With ωB97M-V/SMD//B3LYP-D4, we obtain for the breaking of the Ge-Sn bond in a cluster model of GeSn, GeH2(OH)-SnH3, on reaction with F⁻ in the aqueous phase (3 further explicit waters, etchant at 1 mol/L, direct path with no adduct) (remark: this method missed its lab check; the change with temperature is unreliable) a log10 of the Eyring rate constant per bond (s⁻¹) at 80 °C and 1 M etchant of -6.9.
Calculations on a Si atom (bonded to N and 3 C) of intact adsorbed SiMe3(NMe2) on fluorinated monoclinic HfO2(001) surface with 7.6 bridging F atoms per nm² (coverage 0.95 per nm²) with HSE06 ΔSCF on r2SCAN+rVV10 geometries (remark: not checked against measurements; one of several forms of this termination; the surface is metastable, as it has a lower form) yield a Si 2p3/2 BE shift relative to gas-phase TMSDMA (Si bonded to N and 3 C) of 0.51 eV.
Calculations on B(Si)-Zr(Si) in α-quartz silicon(IV) oxide (charge 0, spin 1/2, about C1 symmetry, nucleus: Zr with 5 O at 1.91 to 2.84 Å, part of the defect, 2.06 Å from the atom with the most spin) with DD-PBE0 on HSE06 geometries (remark: the isotropic part is numerically unsure by about 3 MHz; the isotropic part lacks core polarization) yield an a_iso(⁹¹Zr) of 2.54 MHz.
With r2SCAN with HSE06 band edges, we obtain for Al(i) in MgSe4Zn3 in P-43m (an ordered alloy, in the growth that favours it most, with chemical potentials relative to the elements of -0.07 eV for Al) (remark: a lower state may be missing; the guest may have taken a host atom's site; not checked against measurements) an E_f(q = +1, EF = E_VBM) of 0.88 eV.
Calculations on Cr(Ni) in nickel monoaluminide in Pm-3m (rich limits set by the pure elements or spontaneous vacancies, ignoring other compounds) with RPBE on r2SCAN geometries (remark: not checked against measurements) yield a solution energy of Cr under Ni-rich conditions, relative to bulk Cr of 1.61 eV and a solution energy of Cr under Al-rich conditions, relative to bulk Cr of 0.57 eV.
Calculations on a Ge vacancy near the interface of SiO2 on relaxed Si0.25Ge0.75(001) (6.1 Å into the Si0.25Ge0.75 from interface 2, at a site bonded to 3 Ge + 1 Si) with r2SCAN meta-GGA (remark: one site in one model; one charge is only metastable; a nearby site is lower; a lower state of another sort isn't counted; the same calculation in HSE06 missed its lab check) yield a defect transition level (-2/-3) above EV of Si0.25Ge0.75 of 0.61 eV.
Calculations on a surface Pt atom (bonded to 3 Pt, and to 2 C and Al of the adsorbate; 1.8 Å above the adsorbate-free surface's top heavy atom) beside the adsorbed product of the step AlMe2* → AlMe* + Me* (earlier: AlMe3 monomer dissociates at its bond to Me) on bare Pt(111) (coverage 0.94 per nm²) with PBEsol ΔSCF on r2SCAN+rVV10 geometries (remark: its lab check passed, but had no case like this; one Me had left the Al atom beforehand, which the equation doesn't show; the program warned about the relaxation's electronic state; the product may have lower forms) yield a BE(Pt 4f7/2) relative to the Fermi edge with single-line experimental calibration of 71.40 eV and a ΔEB(Pt 4f7/2) relative to the substrate line of 0.34 eV.
Calculations on Zn on Al's site next to interstitial H in wurtzite AlN in P63mc (net spin 1 μB at charge +1 and 0 μB at charge 0) with DD-r2SCAN + one-dimensional multiphonon theory with HSE06 coupling (remark: other routes probably dominate; such values missed their lab check badly, and real capture can be far faster) yield a hole-capture cross section of the 0 charge state at room temperature, direct multiphonon process of 1.3e-16 cm².
With ωB97M-V//ωB97X-D3(BJ), we obtain for the gas-phase dissociation NbF5(py)⁺ → NbF5 + pyridine⁺ (py: pyridine) (remark: not checked against measurements) a ΔE_diss(0 K) of 0.24 eV.
With r2SCAN meta-GGA, we obtain for an O atom (bonded to 2 Ga and 2 Zn; 2.30 Å from the defect) at an O vacancy with one H 2.9 Å away (charge -1; as H on metal; the missing O was bonded to 2 In, 1 Ga and 1 Zn; the metals nearest to the vacant site are Ga at 1.6 Å, In at 1.9 Å, Zn at 2.3 Å, In at 2.3 Å and Zn at 3.0 Å) in amorphous In-Ga-Zn oxide (In:Ga:Zn = 2:1:1) (remark: such values missed their lab check; a learned potential made the glass; it may ionize in a larger cell; metals trap two of the electrons, and in HSE06 such forms are almost never as stable as charge +1) a ¹⁷O C_Q of 2.01 MHz and an electric-field-gradient (EFG) asymmetry η of 0.29.
Calculations on an α-In2Se3-type Al2Se3 monolayer (in a form with sixfold metals and the middle anion off-centre, on the polar form's lattice) with r2SCAN+rVV10 (remark: not checked against measurements) yield an energy relative to the polar phase of 144.93 meV per 5-atom cell.
With r2SCAN-D4//ωB97X-D3(BJ), we obtain for the gas-phase ligand transfer Sn(N(CH3)2)4 + Al(CH3)3 -> Sn(N(CH3)2)3(CH3) + Al(N(CH3)2)(CH3)2 (remark: not checked against measurements) a molar reaction enthalpy ΔrH at T = 298 K of -82.5 kJ/mol.
Calculations on an O atom (neighbours Zn at 1.96 Å (which has 5 O), Zn at 2.06 Å (4 O), In at 2.17 Å (5 O), In at 2.31 Å (5 O)) in amorphous InGaZnO_x (In/Ga/Zn molar ratio 2/1/3) (defect-free, quenched sample 7) with LAK ΔSCF on r2SCAN geometries (remark: not checked against measurements; a learned potential made the glass) yield a ΔBE(O 1s) relative to the O mean in the defect-free film of 0.19 eV.
With r2SCAN on HSE06 geometries, we obtain for In(Sn) in rutile tin(IV) oxide (charge 0, spin 1/2, about Cs symmetry, nucleus: Sn with 6 O at 1.99 to 2.15 Å, 2.15 Å from the atom with the most spin) a Voronoi spin population of the atom of -0.007 electrons.
With r2SCAN meta-GGA, we obtain for Be(C)-Sn(C) in carbon in Fd-3m (in its lowest form at each charge) a lowest principal elastic dipole moment at charge 0 (positive sign: defect expands the lattice) of 23.1 eV, an intermediate principal elastic dipole component, charge 0 (sign convention: positive = expansive) of 56.7 eV and a largest principal value of the elastic dipole tensor in charge state 0 (positive for lattice expansion) of 56.7 eV.
Calculations on Ga on P's site in zinc-blende GaP in F-43m (net spin 2 μB at charge 0 and 1 μB at charge -1) with HISS (remark: the spin is unsure) yield a mass-weighted atomic displacement between the relaxed 0 and -1 charge states of 2.29 amu^½ Å and a largest atomic displacement between the 0 and -1 charge states of 0.12 Å.